Calculated properties

With DFT-HSE06, we obtain for Nb on Hf's site next to Sr on Hf's site in monoclinic HfO2 [P21/c] (charge -2, spin 1/2, about C1 symmetry, nucleus: Hf with 7 O at 2.07 to 2.26 Å, 3.43 Å from the atom with the most spin) (remark: hardly checked against measurements for such a metal; the isotropic part lacks core polarization) a principal ¹⁷⁷Hf hyperfine value (smallest in size) of 5.17 MHz, a principal ¹⁷⁷Hf hyperfine value (middle in size) of 5.39 MHz and a principal ¹⁷⁷Hf hyperfine value (largest in size) of 5.80 MHz.